First-principles data

[HSEsol] BaLa5Sb6 in C2/m, (010) surface, 20.8 Å film (remark: doubtful: the cells may differ in a second way, such as a distortion that only some of them made, so their differences needn't come from the stated change): density of states within about 0.2 eV of the Fermi level = 0.248 states/eV per atom
[SG4] AgCu₂ in P3̄m1, #164, (112̄0) face, film 4.0 angstroms in thickness (remark: doubtful: the k-mesh, or the interpolation on it, may be too coarse): density of states within about 0.2 eV of the Fermi level = 0.305 states/eV per atom
[LDA] KO₄Pt₂Rb in Amm2, #38, (010) face, film 9.5 angstroms in thickness: density of states within about 0.2 eV of the Fermi level = 0.540 states/eV per atom
[GGA-PBEsol] FeNiSi₂Zr in I4̄m2, #119, (100) face, film 7.4 angstroms in thickness: density of states within about 0.2 eV of the Fermi level = 0.931 states/eV per atom